PBE+D3(BJ) predicts that BiCu(10-10) [P6_3/mmc, No. 194] (7.5 Å film) (remark: doubtful: it includes the strain energy of another functional's geometry) has a specific surface energy of 0.96 J/m².